Simulation summary

formula & space group & theory & reflectance (λ = 450 nm) [%] & reflectance (λ = 550 nm) [%] & reflectance (λ = 633 nm) [%] & reflectance (λ = 650 nm) [%] \\
\hline
beta-As2BaZn2 & - & DFT (r2SCAN) & 45 & 40 & 37 & 36 \\
Ca3Al5 & P63/mmc & DFT (r2SCAN) & 57 & 58 & 54 & 54 \\
La3NiIr2Sn3 & P-62m & DFT (r2SCAN) & 49 & 48 & 52 & 53 \\
rhombohedral Au15Sn2Sr2 & R-3m, rhombohedral & DFT (r2SCAN) & 51 & 58 & 67 & 68 \\
hexagonal La3Te5 & P6_3/mcm, hexagonal & r2SCAN+rVV10 & 41 & 37 & 34 & 33 \\
orthorhombic MoPtRhTa & Pmmm, orthorhombic & DFT (r2SCAN) & 60 & 62 & 58 & 58 \\
cubic InMgYZn & F-43m, cubic & DFT (r2SCAN) & 64 & 60 & 54 & 53 \\
tetragonal PdSr4 & I4/mmm, tetragonal & r2SCAN+rVV10 & 50 & 68 & 68 & 67 \\
monoclinic Cu5La5Ni2 & C2/m, monoclinic & DFT (r2SCAN) & 52 & 56 & 58 & 59 \\
tetragonal AlCuSi2Sr & I-4m2, tetragonal & DFT (r2SCAN) & 54 & 48 & 44 & 44 \\
orthorhombic GaLa2Pt6Si & Pmmn, orthorhombic & DFT (r2SCAN) & 49 & 53 & 54 & 55 \\
monoclinic IrSn4Zn & C2/m, monoclinic & DFT (r2SCAN) & 62 & 61 & 62 & 62 \\